RbCuMn2Cl8 (P-3) by r2SCAN+U+rVV10 → site moments (Cu) -0.71 μB, site moments (Mn) 4.16 μB
LiMnIn4S8 (Cm) by r²SCAN → site moments (Mn) 3.73 μB